- cubic VPdNi$_{4}$ (space group F$\bar{4}$3m): DFT-PBEsol mean atomic volume 11.5 A^3/atom
- La6Co2Pd, (11-20) film, about 14 Å thick ({10-10} on the underlying hexagonal axes), with Y for the outermost La: HSEsol calculated E$_{gap}$ 0.00 eV
- (110)-oriented cubic HfCrRuAl surface (space group F$\bar{4}$3m), 15.4 Å thick film: mBEEF maximum spin magnetic moment on a single atom 3.564 μ_B
- MgNi2O4 (space group Cmcm), Sn substituting for Ni, 1 in 12: r2SCAN+rVV10 DOS near E$_{F}$ (about ±0.4 eV) 0.185 states/eV per atom, spin polarization P close to the Fermi level 93.73 %, total spin moment per cell 12 μ_B, maximum spin magnetic moment on a single atom 1.212 μ_B
- hexagonal RuCo$_{4}$Cu$_{9}$ (space group P$\bar{6}$m2): rVV10 DOS near E$_{F}$ (about ±0.4 eV) 0.811 states/eV per atom, spin polarization P close to the Fermi level -43.05 %, maximum spin magnetic moment on a single atom 1.490 μ_B
- tetragonal Y$_{2}$RuFeSi$_{2}$ (space group P$\bar{4}$m2), Pb on the Si site ($\mathrm{Pb_{Si}}$), 1 out of 8: r2SCAN+SOC DOS near E$_{F}$ (about ±0.4 eV) 0.699 states/eV per atom
- (10$\bar{1}$0)-oriented hexagonal ZrTaAlC surface (space group P6$_{3}$mc), 13.7 Å thick film: DFT-r2SCAN average nearest-neighbor distance 2.345 Å, film thickness t from the outermost nuclear positions 12.49 Å, shortest interatomic distance 2.105 Å
- (100)-oriented orthorhombic Al$_{2}$BiSbO$_{8}$ surface (space group Cmmm), 9.6 Å thick film: MACE-MPA-0 (machine-learned potential) specific surface energy 1.24 J/m2
- B1 ZnO: DD-RSH-CAM calculated largest energy gap near the Fermi level 4.114 eV, calculated HOMO-LUMO energy gap ΔE$_{HL}$ 4.114 eV; vs observed: ZnO (wurtzite, P63mc): band gap 3.37 eV (bulk)
- orthorhombic ordered Hf$_{0.25}$Ti$_{0.75}$O$_{2}$ (space group Immm), neutral O vacancy ($\mathrm{V_{O}}$) (site 2 of 3), 36-atom host supercell: mTASK total spin moment per cell 2 μ_B, maximum spin magnetic moment on a single atom 0.293 μ_B
- Ti2V4W3 (space group P-3m1), (0001) surface, 8.0 Å film: r2SCAN+D3(BJ) (remark: doubtful: it includes the strain energy of another functional's geometry) specific surface energy 3.57 J/m2
- tetragonal VTaNbC$_{3}$ (space group I4mm): MACE-MPA-0 (machine-learned potential) E$_{f}$ -0.52 eV atom⁻¹
- Ti2NbCN2 (space group I4mm): r2SCAN+D3(BJ)-ATM E$_{f}$ -1.48 eV atom⁻¹
- (0001)-oriented trigonal Pd$_{2}$SnSe$_{3}$ surface (space group P$\bar{3}$m1), 10.0 Å thick film: r2SCAN+SOC (remark: doubtful: it includes the strain energy of another functional's geometry) specific surface energy 0.32 J/m2
- tetragonal VMnAl$_{2}$ (space group P4/mmm): PBEsol+DMFT maximum PM-phase persistent d-shell moment 2.715 μ_B, largest instantaneous d-shell moment m$_{inst}$ 3.063 μ_B
- B2 ScIr: DFT-r2SCAN unit-cell parameter a 3.212 Å; vs observed: a = 3.205 Å (CsCl type)
- monoclinic TaTe$_{4}$ (space group C2/c), Mg on the Ta site ($\mathrm{Mg_{Ta}}$), 1 out of 6: DFT-r2SCAN (remark: doubtful) ΔE$_{sub}$ 0.17 eV
- 2H-CuAlO$_{2}$ (space group P6$_{3}$/mmc), Ru on the Al site ($\mathrm{Ru_{Al}}$), with 5.56% ruthenium: DFT-r2SCAN total spin moment per cell 1 μ_B, maximum spin magnetic moment on a single atom 0.690 μ_B
- (110)-oriented tetragonal Pt$_{2}$Pd$_{3}$Cu surface (space group P4/mmm), 7.8 Å thick film: optB88-vdW work function Φ 5.47 eV
- Ta5Mo (space group P4/mmm), (110) surface, 4.6 Å film: DFT-PBEsol work function Φ 4.67 eV
- YPt2GaSi (space group P4/nmm): DFT-r2SCAN DOS near E$_{F}$ (about ±0.2 eV) 0.469 states/eV per atom
- Ir4Ni5 (space group I4/mmm), neutral Ir vacancy, 27-atom cell, Ni-rich: DFT (LDA) (remark: doubtful: it includes the strain energy of another functional's geometry) ΔE$_{f}$ 2.99 eV
- triclinic V$_{2}$O$_{3}$F$_{3}$ (space group P1), Nb on the vanadium site ($\mathrm{Nb_{V}}$) (site 1 of 4), 1 out of 12: r2SCAN+rVV10 total spin moment per cell 6 μ_B, maximum spin magnetic moment on a single atom 0.773 μ_B
- tetragonal CuZn$_{2}$AlTe$_{4}$ (space group I$\bar{4}$2m), Sn on the Al site ($\mathrm{Sn_{Al}}$), 1 out of 5: DFT-HSE06 unit-cell parameter a 6.135 Å, c lattice constant 12.25 Å, ⟨d⟩ from the doped site to its 4 NNs 2.901 Å, relative variation of the volume per atom 1.724 %